## Fe₄MnPt₃ [Pmmm]
MACE-MPA-0 (machine-learned potential) results
remark: without LO-TO splitting
maximum zone-center phonon frequency (no LO-TO splitting): 231 cm-1

## AlCu₃Pt [Imm2]
MACE-MPA-0 (machine-learned potential) results
remark: without LO-TO splitting
maximum zone-center phonon frequency (no LO-TO splitting): 283 cm-1

## MgMnNb₆ [Pm3̄]
PET-OMat-S (machine-learned potential) results
remark: without LO-TO splitting
maximum zone-center phonon frequency (no LO-TO splitting): 321 cm-1

## C34H20F4O2 [P-1], at 4.5 GPa
HSE06+D3(BJ) results
remark: without LO-TO splitting
maximum zone-center phonon frequency (no LO-TO splitting): 3298 cm-1

## YLuCu2Si2 [P-6m2]
PET-OMat-S (machine-learned potential) results
remark: without LO-TO splitting
maximum zone-center phonon frequency (no LO-TO splitting): 334 cm-1

## Au₃BrSe₃Te [R3m]
PET-OMat-S (machine-learned potential) results
remark: without LO-TO splitting
maximum zone-center phonon frequency (no LO-TO splitting): 220 cm-1

## Cu₃Te₄Zn [P4̄3m]
SevenNet-l3i5 (machine-learned potential) results
remark: without LO-TO splitting
maximum zone-center phonon frequency (no LO-TO splitting): 165 cm-1

## GaNi₆Zr [P4/mmm]
MACE-MPA-0 (machine-learned potential) results
remark: without LO-TO splitting
maximum zone-center phonon frequency (no LO-TO splitting): 244 cm-1